DFT results

| Crystal | Space group | System | Theory | Remark | Formation energy [eV] |
|---|---|---|---|---|---|
| Ti₄NbAl₅ | Cm | neutral Nb interstitial, 30-atom cell, from the pure elements | PET-MAD-S 1.6 (machine-learned potential) | doubtful: a label or description may not fit the structure that was computed | 2.08 |
| Ta3Nb2 | I4/mmm | neutral Nb vacancy, 25-atom cell, Nb-rich | SevenNet-l3i5 (machine-learned potential) | - | 2.67 |
| Zr₂PtGe₂ | P4/mbm | neutral vacancy on the Zr sublattice, 30-atom cell, from the pure elements | revTPSS | doubtful: it includes the strain energy of another functional's geometry | 2.51 |
| RbAuF₆ | R3̄ | neutral vacancy on the F sublattice, 24-atom cell, from the pure elements | PBEsol | doubtful: two programs disagree under PBEsol | 1.75 |
| InGa3Al3N7 | R3m | neutral N vacancy (site 4 of 7), 42-atom cell, from the pure elements | PET-OMat-S (machine-learned potential) | - | 3.92 |
| ScRu2Ge2 | I4/mmm | neutral Ge vacancy, 25-atom cell, from the pure elements | PBEsol | doubtful: the cell, or its vacuum, may be too small for this result | 2.45 |
| KMnSbCl6 | P312 | neutral Cu interstitial, 27-atom cell, from the pure elements | r2SCAN | - | 1.21 |
| CaNiGa₆ | P4/mmm | neutral vacancy on the Ga sublattice (9-fold site), 32-atom cell, from the pure elements | LDA | doubtful: it includes the strain energy of another functional's geometry | 1.35 |
| Cd₃STe₂ | P3m1 | neutral vacancy on the Te sublattice (site 4 of 4), 48-atom cell, from the pure elements | LDA | doubtful: it includes the strain energy of another functional's geometry | 3.14 |
| Au₄InSi | P1̄ | neutral vacancy on the Au sublattice (site 4 of 4), 36-atom cell, from the pure elements | AM05 | doubtful: it includes the strain energy of another functional's geometry | 0.76 |
| Ni2Ag2Cu2Al9 | P3m1 | neutral Ni vacancy (site 2 of 2), 45-atom cell, from the pure elements | optPBE-vdW | doubtful: it includes the strain energy of another functional's geometry | 1.83 |
| CaPd₂GaGe | P4/nmm | neutral Ga interstitial, 30-atom cell, from the pure elements | r2SCAN | - | 1.56 |
| Sr2MgAu4Ge3 | P-4m2 | neutral Mg-on-Au antisite (site 3 of 3), 30-atom cell, from the pure elements | HSE06 | doubtful: it includes the strain energy of another functional's geometry | 1.35 |
| Bi2Sb2S3Te3 | C2/m | neutral Te vacancy (6-fold site), 30-atom cell, from the pure elements | r2SCAN+D3(BJ) | - | 1.74 |
| Sr₃GeO | Imma | neutral O interstitial, 30-atom cell, from the pure elements | PBEsol | - | -3.88 |
| copper disulphide (CuS₂) | R3̄m | neutral vacancy on the Cu sublattice, 24-atom cell, Cu-rich | r2SCAN+D3(BJ) | - | 0.80 |
| YbOs₂ | P6₃/mmc | neutral vacancy on the Os sublattice (6-fold site), 36-atom cell, Yb-rich | PBEsol | - | 2.58 |
| TaNb₃P₄ | Cm | neutral vacancy on the Nb sublattice (site 1 of 3), 24-atom cell, from the pure elements | WC | doubtful: it includes the strain energy of another functional's geometry | 4.77 |
| Ag₃Te | Pm3̄m | neutral vacancy on the Ag sublattice, 32-atom cell, Ag-rich | rev-vdW-DF2 | doubtful: it includes the strain energy of another functional's geometry | 0.01 |
| Cr₂TiHf₂N₅ | R3̄m | neutral Hf on the Ti site, 40-atom cell, from the pure elements | r2SCAN | doubtful | 0.27 |
| Fe6PtNi5 | Cmmm | neutral Fe vacancy (next to 4 Fe, 7 Ni and 1 Pt), 36-atom cell, from the pure elements | MACE-MPA-0 (machine-learned potential) | - | 1.57 |
| MnNi₂Zn | P4/mmm | neutral Ni on the Mn site, 32-atom cell, from the pure elements | r2SCAN+rVV10 | doubtful: it includes the strain energy of another functional's geometry | 1.04 |
| Tl₂ZrSe₃ | P2₁/m | neutral Ar in an interstitial position, 24-atom cell, from the pure elements | OFR2 | doubtful: it includes the strain energy of another functional's geometry | 1.54 |
| TiNbC₂ | P4/mmm | neutral B in an interstitial position, 32-atom cell, from the pure elements | PET-MAD-S 1.6 (machine-learned potential) | - | 2.00 |